Task: estimate the HSE06 result for a sheet of WSSe (remark: doubtful).
Answer: ionization potential 6.18 eV

Q: What does PBE give for a free-standing 2D crystal of Hf2ZrS3Se3 (uniaxial strain of +1% parallel to the shortest primitive vector)?
A: The ionization potential is 5.76 eV.